DFT results

A neutral Mo vacancy in Mo4Cr5 [I4/mmm] (molybdenum-rich, 27 atoms/cell) was studied in r2SCAN meta-GGA, where its defect formation energy equals 3.03 eV.